According to DFT-PBEsol, YSc2InN4 (space group I-4m2) (+0.75% biaxial strain in the (001) plane) has a strain perpendicular to the (001) plane of -0.484 %.
At the DFT-PBE level, tetragonal Sr3HfRuO7 (strontium hafnium ruthenium oxide) (space group I4mm, No. 107) ((001) biaxial strain, ε = +1.6%) shows a strain perpendicular to the (001) plane of -1.003 %.
According to PBE+D3(BJ), tetragonal AgO4I (space group I-42m, No. 121) ((001) biaxial strain, ε = +1%) has a strain perpendicular to the (001) plane of -1.182 %.
At the DFT-PBEsol level, tetragonal IrCo2Cu2Al10 intermetallic (space group P4mm, No. 99) ((001) biaxial strain, ε = +3%) (remark: doubtful) shows a strain perpendicular to the (001) plane of -1.543 %.
According to DFT-PBEsol, chalcopyrite GaAgSe2 ((001) biaxial strain, ε = -3.6%) has a strain perpendicular to the (001) plane of 5.168 %.
According to DFT-PBEsol, La3FeAl2O9 (space group P4/mmm) (-1.2% biaxial strain in the (001) plane) has a strain perpendicular to the (001) plane of 0.882 %.
At the DFT (LDA) level, chalcopyrite AgGaS2 (space group I-42d) (+1% biaxial strain in the (001) plane) shows a strain perpendicular to the (001) plane of -1.500 %.
At the DFT-PBEsol level, tetragonal VW intermetallic (space group I41/amd, No. 141) ((001) biaxial strain, ε = -1.5%) shows a strain perpendicular to the (001) plane of 1.576 %.
According to DFT-PBE, orthorhombic Ni2Ag3Cu2Ga intermetallic (space group Pmmm, No. 47) ((001) biaxial strain, ε = -3%) (remark: doubtful) has a strain perpendicular to the (001) plane of 4.386 %.
At the DFT-PBEsol level, tetragonal ZrGeSi2O8 (space group I-4, No. 82) ((001) biaxial strain, ε = +1.5%) shows a strain perpendicular to the (001) plane of -1.816 %.
At the DFT-PBEsol level, tetragonal LaAgPb5 intermetallic (space group P4/mmm, No. 123) ((001) biaxial strain, ε = -0.75%) shows a strain perpendicular to the (001) plane of 1.044 %.
According to DFT-PBE, orthorhombic Pb4SSeTe2 (space group Pmm2, No. 25) ((001) biaxial strain, ε = +1.6%) has a strain perpendicular to the (001) plane of -1.133 %.
At the DFT-PBEsol level, tetragonal ordered PbS0.2Te0.8 (space group I4/mmm, No. 139) ((001) biaxial strain, ε = +1%) shows a strain perpendicular to the (001) plane of -0.115 %.
At the DFT (LDA) level, tetragonal Ta5Si3 ((001) biaxial strain, ε = +1%) shows a strain perpendicular to the (001) plane of -0.760 %.
According to DFT-PBE, tetragonal WN (tungsten nitride) (space group I4/mmm, No. 139) ((001) biaxial strain, ε = -1.2%) has a strain perpendicular to the (001) plane of 1.676 %.
At the DFT-PBEsol level, tetragonal NaMgAs (sodium magnesium arsenide) (space group P4/nmm, No. 129) ((001) biaxial strain, ε = -2.25%) shows a strain perpendicular to the (001) plane of 1.301 %.
At the DFT-PBE level, tetragonal Ba2NbSnO6 (barium niobium tin oxide) (space group P4/mmm, No. 123) ((001) biaxial strain, ε = -0.75%) shows a strain perpendicular to the (001) plane of 0.508 %.
At the DFT-PBEsol level, Ge2SiN4 (space group I-42d) (+1% biaxial strain in the (001) plane) shows a strain perpendicular to the (001) plane of -1.093 %.
According to DFT-PBE, tetragonal MnFeNi6 intermetallic (space group P4/mmm, No. 123) ((001) biaxial strain, ε = +2%) has a strain perpendicular to the (001) plane of -2.268 %.
At the DFT-PBEsol level, Pb4SnSe5 (space group I4/mmm) (+1.5% biaxial strain in the (001) plane) shows a strain perpendicular to the (001) plane of -0.236 %.
At the DFT-PBEsol level, chalcopyrite SnZnSb2 ((001) biaxial strain, ε = +2.4%) shows a strain perpendicular to the (001) plane of -2.516 %.
At the DFT-PBEsol level, Ruddlesden–Popper Nb2SrLi2O7 (space group I4/mmm, No. 139) ((001) biaxial strain, ε = -1%) shows a strain perpendicular to the (001) plane of 1.404 %.
At the DFT-PBE level, tetragonal GeTiO4 (space group P-421m, No. 113) ((001) biaxial strain, ε = +1.6%) shows a strain perpendicular to the (001) plane of -1.005 %.
At the DFT-PBE level, ZrTi3NbN5 (space group I4mm) (+1.5% biaxial strain in the (001) plane) shows a strain perpendicular to the (001) plane of -0.643 %.
According to DFT-PBEsol, Pt5InP (space group P4/mmm) (-0.75% biaxial strain in the (001) plane) has a strain perpendicular to the (001) plane of 0.705 %.
According to DFT-PBE, tetragonal HgZn2Sn3P6 (mercury zinc tin phosphide) (space group P-4m2, No. 115) ((001) biaxial strain, ε = +1.5%) has a strain perpendicular to the (001) plane of -1.542 %.
According to DFT-PBEsol, tetragonal SnCs2BrI5 (space group I4mm, No. 107) ((001) biaxial strain, ε = -1.2%) has a strain perpendicular to the (001) plane of 1.222 %.
According to DFT-PBE, NaAlH4 (space group I41/a) (-4.5% biaxial strain in the (001) plane) has a strain perpendicular to the (001) plane of 3.353 %.
According to DFT (LDA), monoclinic TiPdNi2Si4 (titanium palladium nickel silicide) (space group Pm, No. 6) ((001) biaxial strain, ε = -3%) has a strain perpendicular to the (001) plane of 3.897 %.
According to DFT-PBEsol, Sr2HfTiO6 (space group I4/m) (+2.4% biaxial strain in the (001) plane) has a strain perpendicular to the (001) plane of -1.324 %.
According to DFT-PBEsol, monoclinic AlGaO3 ((001) biaxial strain, ε = +0.75%) (remark: doubtful) has a strain perpendicular to the (001) plane of -0.422 %.
At the DFT-PBEsol level, tetragonal ordered Zr0.5Ti0.5N (space group P4/mmm, No. 123) ((001) biaxial strain, ε = -2.4%) shows a strain perpendicular to the (001) plane of 0.864 %.